vdW-DF2 run on Nb2Ir2GaBi [I-42d] (remark: doubtful) finished: electron band mass = 0.28 m0
PBEsol run on Ni3Au2Zn3 [P-4m2] finished: density of states within about 0.2 eV of the Fermi energy = 0.393 states/eV per atom
r²SCAN+rVV10 run on Ge3Sc2Se3Te3 [R3m], at 4 GPa finished: unit-cell parameter a = 3.873 angstrom, c lattice constant = 60.74 angstrom, mass per unit volume = 5.854 g/cm³, mean distance to the closest neighbouring atom = 2.685 angstrom, shortest center-to-vertex distance in the Sc coordination polyhedron = 2.634 angstrom, longest Sc bond length in the first coordination shell = 2.916 angstrom
PET-OMat-S (machine-learned potential) run on Co3Ag4Cu [P2/m], +1.5% biaxial strain in the (001) plane finished: V/N = 15 Å³ per atom